Computed values

ordered Hf0.25Zr0.75Se2 (space group No. 164) (+1.5% biaxial strain in the (0001) plane, other dimensions held) was studied in GFN1-xTB (tight binding) (remark: doubtful: it relaxed to a cell whose proportions differ from the given one's by over 8%), where its strain energy equals 3.773 meV atom⁻¹ and its mean in-plane normal stress in the tension-positive convention equals 1.577 GPa.

Within DFT (PBEsol), Cs4SnGeBr12 (space group R-3m) (+1.12% shear strain between [1-100] and [0001]) is found to have a strain energy of 0.072 meV atom⁻¹ and a shear stress of 0.060 GPa.

Within PET-MAD-S 1.6 (machine-learned potential), Ga3AlN3P (space group No. 156) (+1.5% shear strain between [11-20] and [1-100]) is found to have a strain energy of 0.693 meV atom⁻¹ and a shear stress of 1.137 GPa.

anatase (titanium dioxide) (+2% biaxial strain in the (001) plane, other dimensions held) was studied in DFT (PBEsol), where its strain energy equals 12.69 meV atom⁻¹ and its mean in-plane normal stress in the tension-positive convention equals 9.100 GPa.

Within PET-OMat-S+D3(BJ) (machine-learned potential), wurtzite GaN (space group P63mc) (-1% uniaxial strain along [11-20]) is found to have a strain energy of 1.062 meV atom⁻¹ and a uniaxial tensile stress (negative in compression) of -2.991 GPa.

TaNbP2 (space group Imm2) (+1.5% biaxial strain in the (001) plane) was studied in r2SCAN meta-GGA, where its strain energy equals 8.718 meV atom⁻¹ and its mean in-plane normal stress in the tension-positive convention equals 5.751 GPa.

Within PBE+D3(BJ), ordered GaSe0.75S0.25 (space group No. 156) (-3.6% biaxial strain in the (0001) plane, other dimensions held) is found to have a strain energy of 26.63 meV atom⁻¹ and a mean in-plane normal stress in the tension-positive convention of -5.222 GPa.

ordered In0.75Ga0.25P0.75As0.25 (space group No. 160) (+1% biaxial strain in the (0001) plane) was studied in DFT (PBE), where its strain energy equals 1.977 meV atom⁻¹ and its mean in-plane normal stress in the tension-positive convention equals 1.202 GPa.

Within PBE+D3, SiO2 (silica) (space group No. 15) (-1.5% biaxial strain in the (001) plane) is found to have a strain energy of 2.186 meV atom⁻¹ and a mean in-plane normal stress in the tension-positive convention of -1.226 GPa.

Within DFT (PBEsol), InAlAsSb (space group Pmm2) (+1% biaxial strain in the (001) plane, other dimensions held) is found to have a strain energy of 2.088 meV atom⁻¹ and a mean in-plane normal stress in the tension-positive convention of 1.114 GPa.

Ca5Ga2As6 (space group Pbam) (+1.2% biaxial strain in the (100) plane) was studied in r2SCAN meta-GGA, where its strain energy equals 2.597 meV atom⁻¹ and its mean in-plane normal stress in the tension-positive convention equals 1.512 GPa.

Within PET-OMAD-S (machine-learned potential), Ti2HfCN2 (space group No. 156) (-3% biaxial strain in the (11-20) plane) is found to have a strain energy of 31.89 meV atom⁻¹ and a mean in-plane normal stress in the tension-positive convention of -17.58 GPa.

Within revPBE+D3, argutite (germania) (+2% biaxial strain in the (001) plane) is found to have a strain energy of 6.270 meV atom⁻¹ and a mean in-plane normal stress in the tension-positive convention of 4.990 GPa.

Within GFN1-xTB (tight binding), ordered Sn0.3Ge0.6Si0.1 (space group No. 160) (-0.5% biaxial strain in the (0001) plane) is found to have a strain energy of 0.488 meV atom⁻¹ and a mean in-plane normal stress in the tension-positive convention of -0.571 GPa.

Within DFT-LDA, LiZnSb (lithium zinc antimonide) (space group No. 186) (+2.4% uniaxial strain along [010], other dimensions held) is found to have a strain energy of 3.154 meV atom⁻¹ and a uniaxial tensile stress (negative in compression) of 2.397 GPa.

alpha-diniobium carbide (space group No. 62) (-0.8% uniaxial strain along [010]) was studied in MACE-MPA-0 (machine-learned potential), where its strain energy equals 0.645 meV atom⁻¹ and its uniaxial tensile stress (negative in compression) equals -1.876 GPa.

Within DFT (PBE), ordered Ga0.6Al0.4Sb (space group No. 160) (+4.5% biaxial strain in the (0001) plane, other dimensions held) is found to have a strain energy of 38.57 meV atom⁻¹ and a mean in-plane normal stress in the tension-positive convention of 4.174 GPa.

wurtzite indium antimonide (+0.8% biaxial strain in the (0001) plane) was studied in MACE-MPA-0+D3(BJ) (machine-learned potential), where its strain energy equals 1.261 meV atom⁻¹ and its mean in-plane normal stress in the tension-positive convention equals 0.717 GPa.

Within GFN1-xTB (tight binding), InGaN2 (space group P-4m2) (+3% uniaxial strain along [001]) is found to have a strain energy of 2.855 meV atom⁻¹ and a uniaxial tensile stress (negative in compression) of 2.102 GPa.

Within MACE-MPA-0 (machine-learned potential), ScInAlN3 (space group No. 156) (-1.5% biaxial strain in the (10-10) plane) is found to have a strain energy of 6.325 meV atom⁻¹ and a mean in-plane normal stress in the tension-positive convention of -6.298 GPa.

Within DFT-LDA, TiSiC2 (space group P3m1) (-1% biaxial strain in the (0001) plane) is found to have a strain energy of 2.899 meV atom⁻¹ and a mean in-plane normal stress in the tension-positive convention of -4.132 GPa.

NaLi2Bi3S6 (space group No. 12) (+1.5% biaxial strain in the (010) plane) was studied in MACE-MPA-0 (machine-learned potential), where its strain energy equals 2.472 meV atom⁻¹ and its mean in-plane normal stress in the tension-positive convention equals 1.135 GPa.

PtAu (space group No. 166) (-0.8% biaxial strain in the (0001) plane) was studied in EAM (force field), where its strain energy equals 1.767 meV atom⁻¹ and its mean in-plane normal stress in the tension-positive convention equals -2.067 GPa.

Within PET-OMat-S (machine-learned potential), Pb2FeNbO6 (space group No. 123) (+1.6% uniaxial strain along [001], other dimensions held) is found to have a strain energy of 2.335 meV atom⁻¹ and a uniaxial tensile stress (negative in compression) of 3.434 GPa.